Computed values

Compound & Symmetry & System & Functional & Remark & Result \\
\hline
MnCr$_{2}$V & I4/mmm & (1 0 0)-oriented surface, slab thickness = 10.0 Å & PBEsol & - & surface energy 3.44 J/m² \\
Ru5Si3 & P63/mcm & neutral Si-on-Ru antisite (14-fold site), 32-atom cell, Ru-rich & PBEsol & - & formation energy 1.72 eV \\
NiBa$_{3}$N$_{2}$O & P4/mmm & neutral Va$_{\mathrm{O}}$ center, simulation box of 28 atoms & r2SCAN & doubtful: the moment doesn't fit the electron count, so bands are partly filled on this k-mesh & net spin moment of the cell 8.197 μB; largest spin moment on one atom 1.001 μB \\
AlCu$_{3}$Ag$_{2}$ & P2/m & - & r2SCAN & - & lattice constant a 4.509 Å; lattice constant b 2.807 Å; lattice constant c 6.690 Å; density 8.611 g/cm³; mean distance to the nearest neighbour 2.570 Å; β of the conventional cell 99.28 ° \\